crystal & symmetry & system & functional & result \\
\hline
monoclinic AlGa$_2$In$_3$N$_6$ & Cm, monoclinic & - & GFN1-xTB (tight binding) & lowest optical phonon at the zone centre (negative if imaginary) 66.92 cm⁻¹ \\
monoclinic Mo$_2$WAl & P2/m, monoclinic & - & r2SCAN meta-GGA & density of states within about 0.2 eV of the Fermi level 0.636 states/eV per atom; mean Fermi velocity 4.366 10⁵ m/s \\
monoclinic Nb$_2$TaAsO$_{10}$ & Pm, monoclinic & at a pressure of 8 GPa & r2SCAN meta-GGA & longest distance from Ta to its first shell of neighbours 2.180 Å; change in volume -4.169 % \\
rhombohedral Nb$_4$TaN$_5$ & R-3m, rhombohedral & - & DFT (PBE) & density of states within about 0.2 eV of the Fermi level 0.477 states/eV per atom \\